M-phase (P21/c) HfO2 (111) film with 5 layers of metal ions and vacuum on both sides, 2×1 cell, bare
functional: PBEsol on r²SCAN+rVV10 geometries
remark: not checked against measurements
surface energy γ (mean of both faces): 1.40 J/m²
relative energy with the bulk monoclinic (P21/c) phase set to zero: 425.0 meV per cation
vacuum-level difference ΔE_vac between the two sides (absolute value): 0.00 eV

M-phase (P21/c) ZrO2 (010) film with 6 layers of metal ions and vacuum on both sides, at +3% biaxial strain, bare
functional: r²SCAN on r²SCAN+rVV10 geometries
remark: not checked against measurements
surface energy γ (mean of both faces, relative to the equally strained crystal): 1.69 J/m²
excess energy over the strain-free bulk monoclinic polymorph (P21/c): 534.0 meV per cation
energy of the equally strained parent crystal relative to the unstrained bulk monoclinic (P21/c) phase: 34.2 meV per cation
vacuum-level difference ΔE_vac between the two sides (absolute value): 0.00 eV

Pca2_1 Hf0.5Zr0.5O2 (001) slab in vacuum (6 cation layers), polar axis c, Hf and Zr in alternate planes, with 2 H2O taken up on each face and 1 × (H⁺ taken off on the positive face and H⁺ added on the negative face) per 26 Å² cell
functional: one-shot HSE06 on r²SCAN+rVV10 orbitals and geometries
remark: not checked against measurements
surface energy γ (mean of both faces, relative to the crystal and free H2O at 0 K): -0.10 J/m²
total energy referenced to the bulk monoclinic (P21/c) crystal and isolated H2O molecules at T = 0 K: 38.7 meV per cation
polymorph energy of the bulk from which the slab was cut, measured from the monoclinic (P21/c) bulk: 66.7 meV per cation